Calculated properties

## rhombohedral RbZnSeH in R-3m
DFT (PBEsol) results
average volume per atom: 22 Å^3/atom

## rhombohedral Sn5S2SeTe2 in R-3m
TM results
average volume per atom: 27 Å^3/atom

## monoclinic MgCdScN in Pm, Pm ordered phase, 33% dissimilar pairs
DFT (PBEsol) results
average volume per atom: 18 Å^3/atom

## rhombohedral TaNb6Co6 in R-3m, biaxially strained by +1.5% in the (10-10) plane
DFT (r2SCAN) results
average volume per atom: 14 Å^3/atom

## LiAg2VS3Se in Cm
vdW-DF3-opt2 results
average volume per atom: 26 Å^3/atom

## rhombohedral LaY2B6 in R-3m, biaxially strained by +2% in the (0001) plane
DFT (r2SCAN) results
average volume per atom: 13 Å^3/atom

## cubic Cd3SbBr3 in Pm-3m
optB88-vdW results
average volume per atom: 29 Å^3/atom

## tetragonal Sc5RhPd4 in P4/mmm, biaxially strained by -1% in the (100) plane
DFT (r2SCAN) results
average volume per atom: 17 Å^3/atom